Crystal, Space group, Case, Functional, Calculated band gap [eV]
Fe3B (triiron boride), "Pnma, No. 62", +1% biaxial strain in the (010) plane, hybrid DFT (HSE06), 0.00